Calculations on Ti$_{3}$TeO$_{5}$ [P31m] with GFN1-xTB (tight binding) (remark: doubtful: it relaxed to a cell whose proportions differ from the given one's by over 8%) yield a theoretical VBM–CBM gap of 0.53 eV. With r²SCAN+rVV10, we obtain for BeMg$_{3}$S$_{2}$Se$_{2}$ [R3m] a theoretical VBM–CBM gap of 3.35 eV. Calculations on Ba$_{2}$NiCu [Amm2] with hybrid DFT (HSE06) yield a theoretical VBM–CBM gap of 0.00 eV. Calculations on RbCdP [P6$_{3}$/mmc] with B3LYP yield a theoretical VBM–CBM gap of 1.17 eV.